First-principles data

Ba2RuInO6 [Fm-3m]; DFT-PBEsol (remark: not the ground state; doubtful: the gap is so narrow that the bands may be inverted); electron effective mass: 1.41 mₑ
Ta2W2Mo [I4mm]; optB86b-vdW; D(E) averaged from about 0.2 eV below to about 0.2 eV above EF: 0.510 states/eV per atom
Ag2MgSnS3Se [Cm]; DFT (LDA) (remark: doubtful: the gap is so narrow that the bands may be inverted); electron effective mass: 0.07 mₑ
MoTaC2 [P3m1]; DFT-r2SCAN; theoretical density: 9.945 g/cc; nearest-neighbor distance averaged over all atoms: 2.071 Å; lattice parameter a: 3.595 Å; cell length c: 8.978 Å; ⟨dNN⟩ (Ta site, 4-fold coordination): 2.092 Å
Au2Pd3In [P-6m2]; SevenNet-l3i5 (machine-learned potential); E_form: 0.03 eV/atom
CsIrS2 [P63/mmc]; SOGGA11; V/N: 22.5 Å^3/atom
BaNi2Pb2O7 [I4/mmm]; HISS (remark: not the ground state); V/N: 13.0 Å^3/atom
Ta2W2Cu [I4/mmm]; DFT (LDA); V/N: 15.4 Å^3/atom
V6Mo3MnCr2 [Cmmm], [010] axis strained uniaxially by +2.4%; DFT-HSE06; calculated band-gap energy: 0.00 eV
Ga3PAsSb [Cm]; DFT-r2SCAN; electron effective mass: 0.06 mₑ
Ta3NbNi2 [Amm2]; MACE-MPA-0 (machine-learned potential); Hill-averaged shear modulus GH: 32.17 GPa; Young's modulus (Voigt–Reuss–Hill average): 91.13 GPa; maximum zone-centre vibrational frequency of the computational cell: 143.5 cm^-1; Poisson's ratio from the Hill-averaged bulk and shear moduli: 0.416; longitudinal sound speed in the polycrystalline material: 4.109 km/s; transverse sound velocity vt of the polycrystalline aggregate: 1.555 km/s
CdZn2S3 [I-4m2], +1.5% biaxial strain in the (001) plane; PET-OMAD-S (machine-learned potential); V/N: 21.2 Å^3/atom